Calculated properties

compound & space group & case & experiment & theory & remark & result \\
\hline
Pca2₁ Hf0.5Zr0.5O2 with 6.25% Te on the cation sites & - & fully relaxed, single Hf15Zr15Te2O64 SQS & - & HSE06 & - & one third of the trace of the static dielectric tensor at fixed strain 23.5; ε11^S (static, a = long axis) 21.2; ε22^S (static) 25.5; static relative permittivity εr along the polar c-axis at constant strain 23.8 \\
perovskite BaTiO3 supercell of 8 formula units with 1 Ba replaced by Ti and another 1 Ba removed & - & lowest-energy configuration found, zero stress & - & GGA-PBEsol & not checked against measurements & energy relative to 0.75 perovskite BaTiO3 + 0.375 rutile TiO2 327.1 meV per formula unit \\
a-InGaZnO4 (cooling rate 270 K/ps) & - & O atom (bonded to 1 In, 1 Ga and 1 Zn; 3.84 Å from the defect) at interstitial H (charge -1; as H on metal; nearest metals Zn at 1.7 Å, In at 2.0 Å, Zn at 2.1 Å, Ga at 2.7 Å and Ga at 3.4 Å) & - & r²SCAN & such values missed their lab check; a learned potential made the glass; usually not the lowest form at this charge & nuclear quadrupole coupling constant C_Q of ¹⁷O -5.58 MHz; EFG asymmetry parameter η 0.73 \\
wurtzite GaN with La on 33.3% of the cation sites & - & (0001) film at 0% biaxial strain, one quasi-random Ga32La16N48 cell & - & r²SCAN & not checked against measurements & static dielectric constant in the c-plane, strain-clamped 17.29; ε∥(0) for E ∥ c at fixed strain 20.06 \\
2H-moly disulfide & - & sulfur-site fluorine (F_{S}) & - & HSE06 & this method missed its lab check on levels & no-phonon line energy for electron trapping by the defect in charge state +1 0.94 eV; E_rel (e⁻ capture at q = +1) 0.35 eV; mean phonon energy Eph for capture of an electron by the +1 charge state 24 meV; lower bound to the Huang-Rhys S factor for electron capture at a centre in charge state +1 14.6; classical barrier for electron capture by multiphonon emission at a center of charge +1 0.25 eV; vertical emission energy for radiative electron capture by the +1 state 0.59 eV \\
the gas-phase dissociative ionization e⁻ + (CF3)2CHOH → CF3CH(CF2)OH⁺ + F + 2 e⁻ & - & parent molecule: hexafluoroisopropanol & - & r2SCAN-D4//ωB97X-D3(BJ) & - & thermochemical reaction threshold ΔE(0 K) 13.52 eV \\
ZrC & Fm-3m & (100) surface, 16.5 Å slab, relaxed in the 1×1 cell, cut between atomic planes 2.36 Å apart, with Zr and C outermost on both sides & ZrC (Fm-3m): work function = 3.8 eV & r²SCAN & - & WF 4.10 eV \\
amorphous Si36N22C28H54 (SiCN:H, [H] = 39 at.%) & - & one Ne atom, lowest-energy solute site in one amorphous cell, centred 2.41 Å from the nearest atom of the solute-free host, minimum solute–host separation r(Ne–H) = 2.54 Å & - & r2SCAN on r2SCAN+rVV10 geometries & not checked against measurements; the glass is a bond-switching model & incorporation energy relative to the isolated gas species (negative if bound) -0.04 eV \\